Calculated properties

## Sn₃TaSe₈ in P2/m
vdW-DF2 results
DOS within ~0.4 eV of E_F: 0.252 states/eV per atom

## PtPdNa₄As₄(100) in C2/m, 13.6 Å thick
DFT (PBE) results
average nearest-neighbor distance ⟨d_NN⟩: 2.724 Å
film thickness measured between the outermost atomic centers: 11.91 Å
minimum atomic pair distance r_min: 2.488 Å

## SiGe in R3m
DFT (PBEsol) results
calculated largest energy gap near the Fermi level: 0.282 eV
calculated HOMO-LUMO energy gap ΔE_HL: 0.282 eV
measured: Si0.5Ge0.5 (alloy, amorphous): optical gap = 1.43 eV (film, hydrogenated a-Si,Ge:H, about 50 at.% Ge, magnetron sputtered, Tauc plot)

## C49 HfSi2 in Cmcm, (001) surface, 5.5 Å film
DFT (r2SCAN) results
DOS within ~0.2 eV of E_F: 0.406 states/eV per atom